r2SCAN predicts that dicalcium stannide (Pnma, No. 62) (+2.25% [010]/[100] shear strain) has a calculated smallest valence-to-conduction band gap at the same k-point of 0.264 eV. When unstrained Ca2Sn (Pnma) is measured, the band gap is 0.9 eV (298 K).
AM05 predicts that NaLiTa2O6 (R3) (-2% biaxial strain in the (10-10) plane) has a calculated smallest valence-to-conduction band gap at the same k-point of 3.219 eV.
HSE06@PBE gives La4ZrSi2O12 (R-3, No. 148) a calculated smallest valence-to-conduction band gap at the same k-point of 6.261 eV.
LDA predicts that WMoSeTe3 (P3m1) has a calculated smallest valence-to-conduction band gap at the same k-point of 0.701 eV.